Compound & Space group & System & Theory & Result \\
\hline
Pt3Au2 & P-3m1 & +3% biaxial strain parallel to (11-20), zero out-of-plane strain & r²SCAN & average nearest-neighbor distance ⟨d_NN⟩ 2.794 Å; shortest Pt–neighbor distance in the first coordination shell 2.794 Å; d_max from Pt to its first coordination shell 2.984 Å \\
kesterite Cu2ZnGeTe4 & - & +1% biaxial strain parallel to (110), zero out-of-plane strain & r²SCAN & average nearest-neighbor distance ⟨d_NN⟩ 2.595 Å; shortest Zn–neighbor distance in the first coordination shell 2.653 Å; d_max from Zn to its first coordination shell 2.659 Å \\